First-principles data

## Sc5Sb4Se in Immm, (100) surface, 8.1 Å film
DFT (LDA) results
work function Φ: 4.19 eV

## HfZr2N in R-3m, (11-20) surface, 4.8 Å film
DFT (LDA) results
work function Φ: 2.87 eV